cubic silicon carbide [F-43m, no. 216], C primary knock-on atom (PKA), E_recoil = 22.6 eV, single run, T = 0 K, N = 184 atoms, CN = 4 (Si), PKA direction [1 0.08 0.09], 55° off the PKA→Si bond vector, impact parameter b = 0.5 Å to C 4.3 Å ahead
functional: r2SCAN molecular dynamics
distance between the recoiling atom and its original site 270.63 fs into the recoil: 4.19 angstrom

silicon dioxide, O primary knock-on atom (PKA), α-quartz type, 2-fold Si coordination, 180 atoms per supercell, 0 K, a single 18.8 eV knock-on event about 3° off the stretching direction of one of the atom's bonds, at 43° to the vector to a bonded atom and 109° to the c axis, aimed 1.1 Å wide of the Si atom 1.2 Å downrange
functional: r2SCAN molecular dynamics
distance between the recoiling atom and its original site 29.12 fs into the recoil: 2.31 angstrom
distance between the recoiling atom and its original site 41.32 fs into the recoil: 2.63 angstrom
distance between the recoiling atom and its original site 62.85 fs into the recoil: 2.68 angstrom
distance between the recoiling atom and its original site 94.82 fs into the recoil: 2.51 angstrom
distance between the recoiling atom and its original site 141.58 fs into the recoil: 2.35 angstrom
distance between the recoiling atom and its original site 211.02 fs into the recoil: 1.98 angstrom

cubic carbon [Fd-3m, no. 227], C primary knock-on atom (PKA), PKA coordinated by 4 C, 184-atom supercell, 0 K, recoil direction [-1 -0.48 0.9], 16° from the direction to a bonded neighbor, impact parameter 0.4 Å with the C atom 1.5 Å ahead, single trajectory, PKA energy 56.3 eV
functional: r2SCAN molecular dynamics
distance between the recoiling atom and its original site 270.8 fs into the recoil: 1.95 angstrom

Al2O3, recoiling O atom, corundum structure, bonded to 4 Al, 190-atom cell at 0 K, kicked about 3° off [-1010], 48° from pointing at a bonded neighbour, on a line that passes 0.1 Å from the O atom 2.5 Å ahead, one trajectory after a recoil of 22.6 eV
functional: r2SCAN molecular dynamics
distance between the recoiling atom and its original site 313.73 fs into the recoil: 2.31 angstrom